Calculated properties

PBE0-D3(BJ) predicts that gaseous ZrCp2Me2 has an electric dipole moment of 1.80 D, an E_HOMO of -6.81 eV, a theoretical energy difference between the LUMO and the HOMO of 5.77 eV, a zero-point vibrational energy (ZPVE) of 627.3 kJ/mol, a standard molar entropy at 298 K of 487 J/(mol K) and a harmonic wavenumber of the most intense infrared absorption of 819 1/cm. ωB97M-V without VV10//ωB97X-D3(BJ) predicts that gaseous As(O)H2 (name: dihydridooxoarsenic) has an electric dipole moment of 3.05 D. ωB97X-D3(BJ) predicts that gaseous IrH(Me-amd)(NH2)(CO) (Me-amd: N,N'-dimethylacetamidinate) has an electric dipole moment of 3.61 D. scalar-relativistic r²SCAN predicts that an isolated system of one neutral cesium atom and one neutral osmium atom (lowest electronic state found, positive if the Os end is positive) has a dipole moment function μ(R) at R = 0.4 Å of -1.71 D, a dipole moment function μ(R) at R = 0.45 Å of -2.72 D, a dipole moment function μ(R) at R = 0.5 Å of -3.13 D, a dipole moment function μ(R) at R = 0.6 Å of -3.78 D, a dipole moment function μ(R) at R = 0.7 Å of -5.19 D and a dipole moment function μ(R) at R = 0.8 Å of -3.68 D.